crystal	symmetry	method	result
orthorhombic MnIr₄Ga₃	Pmmm	DFT (r2SCAN)	avg. Bader charge (Mn) 0.98 e; avg. Bader charge (Ir) -0.90 e; avg. Bader charge (Ga) 0.88 e
hexagonal Sc₂Ru₁₂P₇	P-6	DFT (r2SCAN)	avg. Bader charge (Sc) 1.67 e; avg. Bader charge (Ru) -0.08 e; avg. Bader charge (P) -0.33 e
orthorhombic Sc₅CoGa₂	Pbam	DFT (r2SCAN)	avg. Bader charge (Sc) 1.33 e; avg. Bader charge (Co) -2.47 e; avg. Bader charge (Ga) -2.08 e
orthorhombic Cu₄Au₃Ga	Immm	DFT (r2SCAN)	avg. Bader charge (Cu) 0.23 e; avg. Bader charge (Au) -0.54 e; avg. Bader charge (Ga) 0.67 e